## amorphous SiO2 with 4.1 OH per nm², etch step (*O)3Si(OH) + HF(g) → (*O)3SiF + H2O(g) (HF replacing OH, with a neighbouring group of the surface as the proton's relay), at a site where one Si atom starts bonded to O at 1.60, O at 1.63, O at 1.64, O at 1.64 Å, 1.45 nm² cell
r2SCAN+rVV10 results
remark: one patch of a glass that a learned potential made; one site of one small amorphous model; the surface is metastable, as it has a lower form
lower bound on the imaginary-mode wavenumber of the transition state: 263 1/cm